First-principles data

PbSn(BO3)2 [#148]
functional: G0W0 with spin-orbit coupling
calculated band gap: 5.6 eV